crystal & case & theory & remark & result \\
\hline
Si(111) with top-site H termination (one H per top Si atom) and 2.6 Br per nm² substituted for H & reaction H(surface) + 1/2 Br2(g) → Br(surface) + 1/2 H2(g), surface unit cell of 1.15 nm² & rev-vdW-DF2//r2SCAN+rVV10 & r2SCAN+rVV10 missed its lab check on metals & mean reaction energy (from zero up to this coverage) -1.40 eV \\
2D MoS$_2$ (one monolayer thick) after swapping 11.5 S atoms per square nanometre for Cl & reaction S(surface) + HCl(g) + 1/2 H2(g) → Cl(surface) + H2S(g), surface unit cell of 1.40 nm² & rev-vdW-DF2//r2SCAN+rVV10 & not checked against measurements & mean reaction energy (from zero up to this coverage) 1.15 eV; mean reaction energy (from 8.6 per nm² up to this coverage) 0.68 eV \\
initially bare monoclinic HfO$_2$ ($\bar{1}$11) surface after exchanging 5.3 O nm⁻² for 2 Cl apiece & reaction O(surface) + Cl2(g) → 2 Cl(surface) + 1/2 O2(g), surface unit cell of 1.31 nm² & rev-vdW-DF2//r2SCAN+rVV10 & not checked against measurements; a rebuilt layer, which a real surface needn't reach & mean reaction energy (from zero up to this coverage) -0.23 eV \\
AlN(10-10), with one F on each top Al and one H on each top N, after replacing 4.3 N per nm² by 3 F each & reaction N(surface) + 3 HF(g) → 3 F(surface) + NH3(g), surface unit cell of 0.93 nm² & HSE06//r2SCAN+rVV10 & not checked against measurements; a rebuilt layer, which a real surface needn't reach & mean reaction energy (from zero up to this coverage) -2.55 eV; mean reaction energy (from 3.2 per nm² up to this coverage) -3.15 eV \\
initially bare Cu(110), after adsorbing 8.4 N per nm² & reaction NH3(g) → N(surface) + 3/2 H2(g), 0.72 nm² cell & r2SCAN+rVV10 & this method missed its lab check; a rebuilt layer, which a real surface needn't reach & mean reaction energy (from zero up to this coverage) 1.39 eV \\
Mo(110)-(2×1)-O (0.5 ML, threefold hollow sites) after adsorption of 7.2 F atoms/nm² & reaction HF(g) → F(surface) + 1/2 H2(g), surface unit cell of 1.12 nm² & RPBE//r2SCAN+rVV10 & r2SCAN+rVV10 missed its lab check; a rebuilt layer, which a real surface needn't reach & mean reaction energy (from zero up to this coverage) -0.56 eV \\
Al(110) surface carrying 13.3 adsorbed nitrogen atoms per nm², with no termination before adsorption & reaction 1/2 N2(g) → N(surface), surface unit cell of 0.90 nm² & RPBE//r2SCAN+rVV10 & r2SCAN+rVV10 missed its lab check; a rebuilt layer, which a real surface needn't reach & mean reaction energy (from zero up to this coverage) -1.63 eV; mean reaction energy (from 8.9 per nm² up to this coverage) -2.13 eV \\
initially bare bixbyite-type In$_2$O$_3$(111) after O → 2 F exchange at 0.6 O sites per nm² & reaction O(surface) + F2(g) → 2 F(surface) + 1/2 O2(g), surface unit cell of 1.78 nm² & r2SCAN+rVV10 & not checked against measurements & mean reaction energy (from zero up to this coverage) -5.49 eV \\
(0001) surface of β-Si$_3$N$_4$ bearing 6.0 NH$_2$ and 6.0 NH per nm², after 4.0 NH$_2$ per nm² were replaced by Br & reaction NH2(surface) + HBr(g) → Br(surface) + NH3(g), surface unit cell of 1.50 nm² & rev-vdW-DF2//r2SCAN+rVV10 & not checked against measurements & mean reaction energy (from zero up to this coverage) -0.34 eV; mean reaction energy (from 2.0 per nm² up to this coverage) -0.27 eV \\
initially bare anatase TiO2(101), after adsorbing 0.9 HCl per nm² & reaction HCl(g) → HCl(surface, split or whole), 1.16 nm² cell & RPBE//r2SCAN+rVV10 & not checked against measurements & mean reaction energy (from zero up to this coverage) -0.42 eV \\
initially bare Si0.5Ge0.5(100), with buckled dimers (p(2×2)), after adsorbing 4.9 Br per nm² & reaction 1/2 Br2(g) → Br(surface), surface unit cell of 1.23 nm² & r2SCAN+rVV10 & this method missed its lab check on metals; one random arrangement of the alloy & mean reaction energy (from zero up to this coverage) -2.21 eV; mean reaction energy (from 3.3 per nm² up to this coverage) -2.12 eV \\
initially bare diamond(100), with symmetric dimers (2×1), after adsorbing 1.0 O per nm² & reaction O(g) → O(surface), 1.01 nm² cell & rev-vdW-DF2//r2SCAN+rVV10 & r2SCAN+rVV10 missed its lab check on metals; r2SCAN+rVV10's magnetism here may be an artefact & mean reaction energy (from zero up to this coverage) -5.28 eV \\
α-cristobalite SiO2(101) with 4.9 single silanols per nm², after replacing 1.2 OH per nm² by F & reaction OH(surface) + HF(g) → F(surface) + H2O(g), 1.63 nm² cell & HSE06//r2SCAN+rVV10 & not checked against measurements & mean reaction energy (from zero up to this coverage) -0.38 eV; mean reaction energy (from 0.6 per nm² up to this coverage) -0.37 eV \\
Ru(0001) surface carrying 23.8 adsorbed oxygen atoms per nm², with no termination before adsorption & reaction O(g) → O(surface), surface unit cell of 0.76 nm² & RPBE//r2SCAN+rVV10 & r2SCAN+rVV10 missed its lab check; a rebuilt layer, which a real surface needn't reach; r2SCAN+rVV10's magnetism here may be an artefact & mean reaction energy (from zero up to this coverage) -4.15 eV \\
initially bare Ir(111), after adsorbing 1.3 Br per nm² & reaction HBr(g) → Br(surface) + 1/2 H2(g), 0.76 nm² cell & rev-vdW-DF2//r2SCAN+rVV10 & r2SCAN+rVV10 missed its lab check & mean reaction energy (from zero up to this coverage) -1.37 eV \\
hydroxylated (0001) surface of α-Al$_2$O$_3$ (15.3 bridging OH per nm²) after OH-to-Cl exchange of 5.1 per nm² & reaction OH(surface) + 1/2 Cl2(g) → Cl(surface) + 1/2 O2(g) + 1/2 H2(g), surface unit cell of 1.37 nm² & RPBE//r2SCAN+rVV10 & not checked against measurements; a rebuilt layer, which a real surface needn't reach & mean reaction energy (from zero up to this coverage) 1.48 eV \\
HCl/hydroxylated β-Ga$_2$O$_3$(010) (HCl coverage 4.4 nm⁻², initial terminal OH 5.8 nm⁻², initial bridging OH 5.8 nm⁻²) & reaction HCl(g) → HCl(surface, split or whole), surface unit cell of 1.37 nm² & rev-vdW-DF2//r2SCAN+rVV10 & not checked against measurements & mean reaction energy (from zero up to this coverage) -1.09 eV; mean reaction energy (from 2.9 per nm² up to this coverage) -0.75 eV \\
initially bare amorphous InGaZnO4, after adsorbing 6.9 H per nm² & reaction H(g) → H(surface), 1.16 nm² cell & r2SCAN+rVV10 & not checked against measurements; a rebuilt layer, which a real surface needn't reach; one patch of a glass that a learned potential made & mean reaction energy (from zero up to this coverage) -2.86 eV \\
bare buckled-dimer Ge(100), p(2×2) cell, following oxygen adsorption to 18.8 × 10¹⁴ cm⁻² & reaction H2O(g) → O(surface) + H2(g), surface unit cell of 1.28 nm² & RPBE//r2SCAN+rVV10 & r2SCAN+rVV10 missed its lab check on metals; a rebuilt layer, which a real surface needn't reach & mean reaction energy (from zero up to this coverage) 0.11 eV \\
rearranged hydroxylated hexagonal La$_2$O$_3$(0001) surface with OH groups, after substitution of F for 5.0 OH per nm² & reaction OH(surface) + 1/2 F2(g) → F(surface) + 1/2 O2(g) + 1/2 H2(g), surface unit cell of 1.20 nm² & r2SCAN+rVV10 & not checked against measurements & mean reaction energy (from zero up to this coverage) -1.19 eV \\
initially bare monoclinic ZrO$_2$ ($\bar{1}$11) surface after exchanging 0.8 O nm⁻² for 2 Br apiece & reaction O(surface) + Br2(g) → 2 Br(surface) + 1/2 O2(g), surface unit cell of 1.33 nm² & HSE06//r2SCAN+rVV10 & not checked against measurements & mean reaction energy (from zero up to this coverage) -0.59 eV \\
Rh(111) surface carrying 8.0 adsorbed hydrogen atoms per nm², with no termination before adsorption & reaction H(g) → H(surface), surface unit cell of 0.75 nm² & RPBE//r2SCAN+rVV10 & r2SCAN+rVV10 missed its lab check; its electronic state is in doubt; r2SCAN+rVV10's magnetism here may be an artefact & mean reaction energy (from zero up to this coverage) -2.64 eV \\